- e + SiCl₂I → Cl + SiClI+ + 2e (dissociative ionization, gas phase): B2GP-PLYP-D3(BJ)//ωB97X-D3(BJ) (remark: not checked against measurements) reaction threshold energy from thermochemistry at 0 K 11.89 eV
- the gas-phase dissociative ionization e⁻ + BH3(AsH3) → BH2(AsH3)⁺ + H + 2 e⁻: CCSD(T)//ωB97X-D3(BJ) (remark: not checked against measurements) reaction threshold energy from thermochemistry at 0 K 10.52 eV
- dissociative electron capture by gaseous SO₂F to give SOF + O⁻: B2GP-PLYP-D3(BJ)//ωB97X-D3(BJ) (remark: not checked against measurements) reaction threshold energy from thermochemistry at 0 K 2.18 eV
- ionizing electron–CF₃SH collision in the gas phase that yields the CF₃ cation, a neutral SH fragment and 2 free electrons, parent molecule: trifluoromethanethiol: CCSD(T)//ωB97X-D3(BJ) (remark: not checked against measurements) reaction threshold energy from thermochemistry at 0 K 12.31 eV
- the gas-phase dissociative ionization e⁻ + ZrCl2(OMe)2 → ZrCl2(OMe)⁺ + OCH3 + 2 e⁻: PBE0-D3(BJ)//ωB97X-D3(BJ) (remark: not checked against measurements) reaction threshold energy from thermochemistry at 0 K 11.86 eV
- gas-phase dissociative ionization e⁻ + SiEt3Cl → SiEt3 + Cl⁺ + 2 e⁻: ωB97M-V//ωB97X-D3(BJ) (remark: not checked against measurements) reaction threshold energy from thermochemistry at 0 K 18.17 eV
- gas-phase dissociative electron attachment e⁻ + Hf(NMe2)3(NEtMe) → Hf(NMe2)3 + NEtMe⁻: r2SCAN-D4//ωB97X-D3(BJ) (remark: not checked against measurements) reaction threshold energy from thermochemistry at 0 K 3.34 eV
- dissociative attachment of a free electron to SiH₂F₂ (gas phase, products SiH₂F⁻ and F): r2SCAN-D4//ωB97X-D3(BJ) (remark: not checked against measurements) reaction threshold energy from thermochemistry at 0 K 5.33 eV
- the gas-phase dissociative electron attachment e⁻ + Rh(PF3)3 → Rh(PF3)2⁻ + PF3: r2SCAN-D4//ωB97X-D3(BJ) (remark: not checked against measurements) reaction threshold energy from thermochemistry at 0 K -1.01 eV
- the gas-phase dissociative electron attachment e⁻ + CH3I → CH3 + I⁻: B2GP-PLYP-D3(BJ)//ωB97X-D3(BJ) (remark: not checked against measurements) reaction threshold energy from thermochemistry at 0 K -0.64 eV
- the gas-phase dissociative electron attachment e⁻ + AlMe(vinyl) → Al(vinyl) + CH3⁻: CCSD(T)//ωB97X-D3(BJ) (remark: not checked against measurements) reaction threshold energy from thermochemistry at 0 K 1.76 eV
- the gas-phase dissociative electron attachment e⁻ + TiHCl3 → TiCl3 + H⁻: ωB97M-V//ωB97X-D3(BJ) (remark: not checked against measurements) reaction threshold energy from thermochemistry at 0 K 1.25 eV
- e + Sn(O)H → O + SnH+ + 2e (dissociative ionization, gas phase): ωB97M-V//ωB97X-D3(BJ) (remark: not checked against measurements) reaction threshold energy from thermochemistry at 0 K 10.80 eV
- reaction SeO₂F(g) + e⁻ → SeOF⁺(g) + O⁻(g) + e⁻: CCSD(T)//ωB97X-D3(BJ) (remark: not checked against measurements) reaction threshold energy from thermochemistry at 0 K 10.84 eV
- dissociative electron capture by gaseous GaFCl₂ to give GaCl₂ + F⁻: PBE0-D3(BJ)//ωB97X-D3(BJ) (remark: not checked against measurements) reaction threshold energy from thermochemistry at 0 K 1.77 eV
- gas-phase dissociative ionization e⁻ + AlMe(OMe)2 → AlMe(OMe) + OCH3⁺ (rearranged) + 2 e⁻: r2SCAN-D4//ωB97X-D3(BJ) (remark: not checked against measurements) reaction threshold energy from thermochemistry at 0 K 12.06 eV
- gas-phase ion-pair formation e⁻ + Co(CO)(NO)(SMe2) → Co(CO)(SMe2)⁺ + NO⁻ + e⁻: ωB97M-V//ωB97X-D3(BJ) (remark: not checked against measurements; spin-contaminated) reaction threshold energy from thermochemistry at 0 K 7.22 eV
- gas-phase dissociative electron attachment e⁻ + BMe(NMe2)2 → BMe(NMe2) + NMe2⁻: B2GP-PLYP-D3(BJ)//ωB97X-D3(BJ) (remark: not checked against measurements) reaction threshold energy from thermochemistry at 0 K 4.13 eV
- ionizing collision of an electron with a free SiF₂Br₂ molecule producing SiFBr₂ + F⁺ + 2e: r2SCAN-D4//ωB97X-D3(BJ) (remark: not checked against measurements) reaction threshold energy from thermochemistry at 0 K 23.97 eV
- reaction SnH(CF₃)(g) + e⁻ → SnH⁻(g) + CF₃(g): PBE0-D3(BJ)//ωB97X-D3(BJ) (remark: not checked against measurements) reaction threshold energy from thermochemistry at 0 K 1.01 eV
- dissociative attachment of a free electron to TaOF₃ (gas phase, products TaF₃⁻ and O): B2GP-PLYP-D3(BJ)//ωB97X-D3(BJ) (remark: not checked against measurements) reaction threshold energy from thermochemistry at 0 K 7.35 eV
- the gas-phase ion-pair formation e⁻ + InMe(OtBu) → InMe⁺ + OtBu⁻ + e⁻: PBE0-D3(BJ)//ωB97X-D3(BJ) (remark: not checked against measurements) reaction threshold energy from thermochemistry at 0 K 7.52 eV
- the gas-phase dissociative ionization e⁻ + IBr → I + Br⁺ + 2 e⁻: B2GP-PLYP-D3(BJ)//ωB97X-D3(BJ) (remark: not checked against measurements) reaction threshold energy from thermochemistry at 0 K 13.32 eV
- reaction Ca(O₂CH)(g) + e⁻ → Ca⁺(g) + O₂CH⁻(g) + e⁻: r2SCAN-D4//ωB97X-D3(BJ) (remark: not checked against measurements) reaction threshold energy from thermochemistry at 0 K 7.43 eV
- the gas-phase ion-pair formation e⁻ + SiMe3(dmp) → SiMe3⁻ + dmp⁺ (rearranged) + e⁻, dmp: 3-dimethylaminopropyl: r2SCAN-D4//ωB97X-D3(BJ) (remark: not checked against measurements) reaction threshold energy from thermochemistry at 0 K 7.91 eV
- gas-phase dissociative ionization e⁻ + Si(vinyl)Cl3 → Si(vinyl)Cl2⁺ + Cl + 2 e⁻: r2SCAN-D4//ωB97X-D3(BJ) (remark: not checked against measurements) reaction threshold energy from thermochemistry at 0 K 11.81 eV
- the gas-phase ion-pair formation e⁻ + Al(SiH3) → Al⁺ + SiH3⁻ + e⁻: r2SCAN-D4//ωB97X-D3(BJ) (remark: not checked against measurements) reaction threshold energy from thermochemistry at 0 K 7.10 eV
- the gas-phase dissociative electron attachment e⁻ + WBr4 → WBr3 + Br⁻: r2SCAN-D4//ωB97X-D3(BJ) (remark: not checked against measurements) reaction threshold energy from thermochemistry at 0 K 0.16 eV
- the gas-phase dissociative ionization e⁻ + ScCl3(OMe2) → ScCl3 + Me2O⁺ + 2 e⁻: r2SCAN-D4//ωB97X-D3(BJ) (remark: not checked against measurements) reaction threshold energy from thermochemistry at 0 K 10.93 eV
- the gas-phase dissociative electron attachment e⁻ + BHI → BH + I⁻: B2GP-PLYP-D3(BJ)//ωB97X-D3(BJ) (remark: not checked against measurements) reaction threshold energy from thermochemistry at 0 K -0.02 eV
- the gas-phase dissociative ionization e⁻ + GaMe2(CH2SiMe3) → GaMe(CH2SiMe3)⁺ + CH3 + 2 e⁻: r2SCAN-D4//ωB97X-D3(BJ) (remark: not checked against measurements) reaction threshold energy from thermochemistry at 0 K 8.66 eV
- the gas-phase dissociative electron attachment e⁻ + MoOCl(OH) → MoOCl⁻ + OH: PBE0-D3(BJ)//ωB97X-D3(BJ) (remark: not checked against measurements; a ground state's spin is unsure) reaction threshold energy from thermochemistry at 0 K 3.16 eV